We ran optB88-vdW on the Ag4TeSe5(110) surface [I4/m] (12.3 Å thick layer) and found that its work function is 5.0 eV.
We ran HSE12s on the Ti5In(100) surface [Cmmm] (8.2 Å thick layer) and found that its work function is 4.0 eV.
We ran r²SCAN+SOC on the LaAg2Zn2(100) surface [I4/mmm] (8.5 Å thick layer) and found that its work function is 3.5 eV.
When a two-dimensional crystal of NbSn2S4Se2 [C2/m] (1L) is calculated with HISS (remark: doubtful), the work function is 5.8 eV.
When the CrIr(11-20) surface [P-6m2] (9.3 Å thick layer) is calculated with r²SCAN+rVV10 (remark: doubtful: the cells may be in different spin or electronic states, so their differences needn't come from the stated change), the work function is 4.8 eV.
We ran BEEF-vdW on the LaRhNiAl2(100) surface [P4/nmm] (4.3 Å thick layer) and found that its work function is 2.9 eV.
We ran vdW-DF2 on a (101) film of Ti3Ir2Pt (about 11 Å thick ({301} on the underlying tetragonal axes), with Ni for the outermost Ir) and found that its work function is 4.6 eV.
When a two-dimensional crystal of HfBiTe [R-3m] (1L) is calculated with r²SCAN+D3(BJ), the work function is 4.7 eV.